Calculated properties

## NiBSe₃ (space group C2/m)
r2SCAN+rVV10 results
remark: without LO-TO splitting
highest Γ-point phonon frequency: 887 cm^-1

## KLuO2 (space group R-3m)
r²SCAN results
remark: without LO-TO splitting
highest Γ-point phonon frequency: 503 cm^-1

## TaPd₂ (space group Immm)
r²SCAN results
remark: without LO-TO splitting
highest Γ-point phonon frequency: 205 cm^-1

## spinel Y₂ZnS₄
r²SCAN results
remark: without LO-TO splitting
highest Γ-point phonon frequency: 341 cm^-1